## isolated slab with 6 metal-atom layers built from bulk ferroelectric Pca21 ZrO2 in the (010) orientation, polar axis c, 2×1 cell, bare, doped with 2 N for O and 1 O vacancy per 54 Å² cell, dopants in the second cation layer
r2SCAN+rVV10 results
remark: not checked against measurements; the doped film is only metastable
average change in bond vectors far from the dopants: 0.16 Å